Q: What does optB88-vdW//r²SCAN+rVV10 give for the reaction GaMe3 → C3H8Ga* + H* (by C-H scission; GaMe3 = trimethylgallium) at a full inhibitor layer of butanethiol (bound by BuSH → C4H9S* + ½ H2; 5.9 per nm²) on clean Mo(110) (1.54 nm² cell) (remark: not checked against measurements; an unconfirmed saddle)?
A: The E_TS − E(separated reactants) is 2.27 eV, the activation energy E_a referenced to the adsorbed state is 2.78 eV and the TS energy on the inhibited surface relative to that on the uninhibited surface, each at its best site is 3.35 eV.

Q: What does r²SCAN+rVV10//rev-vdW-DF2 give for C2H2(ad) → CHC(ad) + H(ad) on Ni/Si-terminated NiSi(111) precovered with 13.0 × 10¹⁴ Si atoms/cm² (1.16 nm² cell) (remark: not checked against measurements)?
A: The reaction energy relative to isolated adsorbed species, without coadsorbate interactions is 0.60 eV.

Q: What does ωB97M-V//r²SCAN+rVV10 give for the reaction GaBr2* + F* → Ga vacancy + GaFBr2(g) at a top Ga atom (originally bonded to 3 F and 2 O) on F-terminated β-Ga2O3(010) (11.6 F/nm²) (1.37 nm² cell) (remark: not checked against measurements; a state may be metastable; the surface is metastable, as it has a lower form)?
A: The E_des of the etch product is 4.40 eV.

Task: estimate the transition-state theory on optB88-vdW//r²SCAN+rVV10 result for MoO2Cl2 adsorbed on a full inhibitor layer of thiophene (bound by thiophene → C4H3S* + ½ H2; 3.9 per nm²) on clean TiN(100) (1.78 nm² cell, gas at 10 Pa) (remark: not checked against measurements; its electronic state is in doubt; with estimated vibrations).
Answer: log10(θ) at adsorption-desorption equilibrium for the intact molecule, 400 °C, reactions ignored -3.5

Task: estimate the r²SCAN+rVV10 on rescaled rev-vdW-DF2 geometries result for atomic H on the Al-terminated γ-TiAl(110) surface (indices of the four-atom cell, 1.5 H atoms/nm², most stable site) (remark: the same calculation in rev-vdW-DF2 missed its lab check on pure metals; the slab may have a lower magnetic state).
Answer: hydrogen adsorption energy E_ads referenced to gas-phase 1/2 H2 (negative values are exothermic) -0.59 eV

Q: What does LAK on r²SCAN geometries give for a Zn atom (neighbours O at 1.93, 1.97, 2.07 and 2.07 Å; nearest metal Ga at 2.87 Å; 1.84 Å from the defect) at an O vacancy (charge +1; the missing O was bonded to 2 Ga and 1 Zn; nearest metals Zn at 1.8 Å, Ga at 1.9 Å, Ga at 2.3 Å, Zn at 2.8 Å and Ga at 3.4 Å) in amorphous Ga-Zn oxide (Ga:Zn = 1:2) (remark: not checked against measurements; a learned potential made the glass; it may ionize in a larger cell; the isotropic part lacks core polarization; this form is never the stable one in HSE06)?
A: The A_iso(⁶⁷Zn) is 29.9 MHz, the smallest-magnitude principal value of the ⁶⁷Zn hyperfine tensor is 26.7 MHz, the principal ⁶⁷Zn HFCC (middle in magnitude) is 29.1 MHz and the ⁶⁷Zn hyperfine coupling A_zz (largest-magnitude principal value) is 34.0 MHz.

Task: estimate the PBE0-D3(BJ)//ωB97X-D3(BJ) result for the gas-phase dissociative electron attachment e⁻ + SnH2(iPr) → SnH(iPr)⁻ + H (remark: not checked against measurements).
Answer: 0 K thermochemical threshold energy 0.93 eV

Task: estimate the HISS result for the complex formed by a C monovacancy and Ti substituting for Si (V_C–Ti_Si) in 4H-SiC (P63mc, No. 186) (on the hexagonal site of C and the quasi-cubic site of Si, net spin 0 μB at charge 0 and 1 μB at charge -1) (remark: the spin is unsure; a lower electronic state was found; such values missed their lab check).
Answer: photon energy of vertical emission on electron capture at charge 0, if radiative 1.01 eV, vertical photoionization energy for electron emission from charge state -1 2.05 eV, vertical PL energy, valence band hole captured by the defect at q = -1 1.63 eV and vertical photoionisation energy for hole release from charge state 0 2.67 eV

Q: What does HSE06 on r²SCAN geometries give for an In atom (bonded to 4 O and 1 H; to 5 O without the defect; 2.06 Å from the defect) at interstitial H (charge -1; as H on metal; nearest metals Zn at 1.6 Å, In at 2.1 Å, Zn at 2.5 Å, Ga at 2.5 Å and Zn at 3.2 Å) in amorphous phase of In-Ga-Zn-O with 2:1:2 cation stoichiometry (remark: such values missed their lab check, which had only other elements; a learned potential made the glass; usually not the lowest form at this charge; includes a lasting rearrangement of the glass)?
A: The ¹¹⁵In C_Q is -196 MHz.

Task: estimate the rev-vdW-DF2 result for the reaction Si(CH3)2(CHCH2)* → Si(CH3)2* + CH2CH* on Cu(111) (remark: this method missed its lab check).
Answer: activation barrier relative to the adsorbed reactant 0.93 eV

Task: estimate the ωB97M-V//ωB97X-D3(BJ) result for the gas-phase dissociative electron attachment e⁻ + SiCl3Br → SiCl2Br + Cl⁻ (remark: not checked against measurements).
Answer: 0 K thermochemical threshold energy 1.09 eV

Task: estimate the ωB97X-D3(BJ) result for gaseous NH2SiH2NHSiH2NH2.
Answer: electric dipole magnitude 1.36 D

Task: estimate the PBEsol ΔSCF on r²SCAN+rVV10 geometries result for a C atom (bonded to 2 H, C and Ru) of intact adsorbed (2,4-dimethylpentadienyl)(ethylcyclopentadienyl)ruthenium on dehydrated amorphous SiO2 surface exposing strained silicon atoms and bearing 1.4 free OH groups per square nanometer (coverage 0.69 per nm²) (remark: not checked against measurements; one small patch, and a learned potential made the glass; the surface is metastable, as it has a lower form).
Answer: core-level C 1s binding-energy shift (relative to C bonded to 2 H, C and Ru in gaseous Ru(EtCp)(dmpd)) 1.28 eV

Task: estimate the ωB97M-V//ωB97X-D3(BJ) result for the gas-phase dissociation PO(OMe)2 → PO(OMe) + OCH3 (remark: not checked against measurements).
Answer: bond cleavage energy at 0 K 1.71 eV

Task: estimate the LAK ΔSCF on r²SCAN geometries result for an In atom (neighbours O at 2.08, 2.10, 2.21, 2.23, 2.29 and 2.63 Å; nearest metal Zn at 2.89 Å) in low-density amorphous InGaZnO4 (5.24 g/cm³) (defect-free, quenched sample 1) (remark: not checked against measurements; a learned potential made the glass).
Answer: In 3d core-level binding energy shift relative to the In average in the defect-free film 0.48 eV

Q: What does r²SCAN+rVV10//rev-vdW-DF2 give for adsorbed atomic F on Si-terminated CoSi2(111) (remark: the same calculation in rev-vdW-DF2 missed its lab check on binding energies)?
A: The harmonic Gibbs free energy of adsorption at 10 Pa and 200 °C is -3.87 eV, the harmonic Gibbs free energy of adsorption at 10 Pa and 300 °C is -3.67 eV and the harmonic Gibbs free energy of adsorption at 10 Pa and 400 °C is -3.46 eV.